DFT results

- TiSi2O6 [C2/c], (100)-oriented surface, a half-occupied layer of O termination above Si, a half-occupied layer of O and O, from the bulk band edges: r2SCAN meta-GGA electron affinity (EA) 4.62 eV
- WMo3Se4S4 [P3m1], (0001)-oriented surface, S termination above W, S and Se, from the bulk band edges: r²SCAN+rVV10 electron affinity (EA) 4.68 eV
- C16H12MnN2O4 [P-1], (010)-oriented surface, a half-occupied layer of H termination above a half-occupied layer of H and C, from the bulk band edges: r²SCAN+rVV10 electron affinity (EA) 2.84 eV
- AgZnGaS3 [Cm], (010)-oriented surface, AgZnGaS3 termination above AgZnGaS3, from the bulk band edges: r2SCAN meta-GGA electron affinity (EA) 4.37 eV
- Mn4B2S6O25 [P-3], (0001)-oriented surface, Mn termination above 3 O, from the bulk band edges: r²SCAN+U electron affinity (EA) 0.65 eV
- BaSr3Ti4O12 [P4/mmm], (100)-oriented surface, Ti4O8 termination above BaSr3O4, from the bulk band edges: HSE06 hybrid DFT electron affinity (EA) 4.06 eV
- CaIr2O6 [P-31m], (0001)-oriented surface, a half-occupied layer of Ca termination above 3 O, from the bulk band edges: r2SCAN meta-GGA electron affinity (EA) 5.70 eV
- RbK2TbV2O8 [P-3m1], (01-12)-oriented surface, O termination above KO, from the bulk band edges: r2SCAN meta-GGA (remark: 4f levels left out) electron affinity (EA) 2.94 eV
- CuMnSbO6 [P42nm], (100)-oriented surface, 3 O termination above CuMnSb, pattern: 2 of 2 that end so, from the bulk band edges: r²SCAN+U electron affinity (EA) 7.30 eV
- Zn2TeSe [Cm], (30-1)-oriented surface, Zn termination above Zn3Te2Se2, from the bulk band edges: HSE06 hybrid DFT electron affinity (EA) 3.66 eV
- laurionite (Pb(OH)Cl), (100)-oriented surface, PbH termination above O, from the bulk band edges: HSE06 hybrid DFT electron affinity (EA) 1.60 eV
- Sr2CuFeO3S [P4/nmm], (100)-oriented surface, Sr2CuFeO3S termination above Sr2CuFeO3S, from the bulk band edges: r2SCAN meta-GGA electron affinity (EA) 2.47 eV